DFT results

| compound | space group | method | result |
|---|---|---|---|
| Nd₃Ru₂Ge₂ | Pbcm, #57 | r2SCAN | Ge 4p orbital occupancy per atom 2.9; occupied Ge 4p band centre relative to EF -2.58 eV |
| Sr3B2N4 | P212121 | r2SCAN | B 2p orbital occupancy per atom 1.5; B 2p-band center vs. VBM (occupied states) -2.70 eV; N 2p orbital occupancy per atom 4.4; N 2p-band center vs. VBM (occupied states) -1.86 eV |
| Sc2CoP | P21/m | r2SCAN | Sc 3d orbital occupancy per atom 1.9; occupied Sc 3d band centre relative to EF -2.00 eV; Co 3d orbital occupancy per atom 8.0; occupied Co 3d band centre relative to EF -1.42 eV; P 3p orbital occupancy per atom 4.1; occupied P 3p band centre relative to EF -4.02 eV |
| RbK₂ScV₂O₈ | P-3m1, #164 | r2SCAN | Rb 4p orbital occupancy per atom 6.0; Rb 4p-band center vs. VBM (occupied states) -8.46 eV; K 3p orbital occupancy per atom 6.0; K 3p-band center vs. VBM (occupied states) -11.34 eV; Sc 3d orbital occupancy per atom 1.2; Sc 3d-band center vs. VBM (occupied states) -2.66 eV |
| Fr₂RbNbTe₄ | I-42m, #121 | r²SCAN+rVV10 | Rb 4p orbital occupancy per atom 6.0; Rb 4p-band center vs. VBM (occupied states) -10.97 eV; Nb 4d orbital occupancy per atom 4.0; Nb 4d-band center vs. VBM (occupied states) -1.66 eV; Te 5s orbital occupancy per atom 1.8; Te 5s-band center vs. VBM (occupied states) -9.74 eV |
| Tl₅NpO₆ | C2/m, #12 | r2SCAN | Np 5f orbital occupancy per atom 3.5; Np 5f-band center vs. VBM (occupied states) -2.04 eV; O 2p orbital occupancy per atom 4.6; O 2p-band center vs. VBM (occupied states) -2.26 eV |
| YAgZnF6 | P-31c | r2SCAN | Ag 4d orbital occupancy per atom 10; Ag 4d-band center vs. VBM (occupied states) -0.57 eV; Y 4d orbital occupancy per atom 0.9; Y 4d-band center vs. VBM (occupied states) -4.63 eV; Zn 3d orbital occupancy per atom 10; Zn 3d-band center vs. VBM (occupied states) -4.43 eV |
| TaV₃C₂As₂ | P3m1, #156 | r2SCAN | Ta 5d orbital occupancy per atom 4.0; V 3d orbital occupancy per atom 3.9; occupied V 3d band centre relative to EF -2.95 eV; C 2p orbital occupancy per atom 3.3; occupied C 2p band centre relative to EF -4.75 eV; As 4s orbital occupancy per atom 1.6 |